{"formula": "CrPd4PtP", "sg": "P4/mmm", "xc": "r2SCAN", "formation energy from the elements [eV/atom]": -0.41}
{"formula": "P₄O₇Se", "sg": "#2", "xc": "r²SCAN+rVV10", "formation energy from the elements [eV/atom]": -1.68}
{"formula": "W₂Al", "sg": "#164", "xc": "r2SCAN", "formation energy from the elements [eV/atom]": -0.03}
{"formula": "TiPdAl₂", "sg": "#123", "xc": "r2SCAN", "formation energy from the elements [eV/atom]": -0.69}
{"formula": "C4H8ClN", "sg": "P21/c", "xc": "r²SCAN+rVV10", "formation energy from the elements [eV/atom]": -0.14}
{"formula": "K₂ErPuTe₄", "sg": "#10", "xc": "r²SCAN+rVV10", "formation energy from the elements [eV/atom]": -1.55}
{"formula": "Dy₅Ni₂In₄", "sg": "#55", "xc": "r2SCAN", "formation energy from the elements [eV/atom]": -0.62}
{"formula": "CaAg₃Ni₄O₁₂", "sg": "#204", "xc": "r²SCAN+U", "formation energy from the elements [eV/atom]": -0.90}
{"formula": "Ag₂SnAsSe₄", "sg": "#1", "xc": "r2SCAN", "formation energy from the elements [eV/atom]": -0.20}
{"formula": "MgAl₂O₄", "sg": "#160", "xc": "r2SCAN", "formation energy from the elements [eV/atom]": -3.23, "experiment": "MgAl2O4 (cubic, Fd-3m): formation enthalpy -2315 kJ/mol"}
{"formula": "Ba3PtAu2", "sg": "Cmmm", "xc": "r2SCAN", "formation energy from the elements [eV/atom]": -0.79}
{"formula": "Ba4CaZn5", "sg": "P4/mmm", "xc": "r2SCAN", "formation energy from the elements [eV/atom]": -0.17}
{"formula": "Ba₆AgN", "sg": "#148", "xc": "r2SCAN", "formation energy from the elements [eV/atom]": -0.23}
{"formula": "K₂RuOF₄", "sg": "#55", "xc": "r2SCAN", "formation energy from the elements [eV/atom]": -2.43}
{"formula": "CsAl₃S₅", "sg": "#14", "xc": "r²SCAN+rVV10", "formation energy from the elements [eV/atom]": -1.42}
{"formula": "Y2Co2SiC", "sg": "Immm", "xc": "r2SCAN", "formation energy from the elements [eV/atom]": -0.54}